Calculated properties

formula  space group  system  method  shortest bond length of Ge at the dislocation core in the +1 charge state [Å]  q_Löwdin(Ge) at the dislocation core, defect charge q = +1 [e]  distance r from the core center, most stable site, charge state +1 [Å]  excess Voronoi cell volume in the defect-free core at its preferred segregation site (charge state +1) [%]
gallium arsenide (GaAs)  F-43m  As-site Ge at a perfect 60° dislocation with As core, Burgers vector 1/2⟨110⟩, line along ⟨110⟩, glide plane (111), core structure: glide set, with a 5/7 ring and a single period, one defect per 16.0 Å of line  r²SCAN  2.39  0.05  0.8  8.7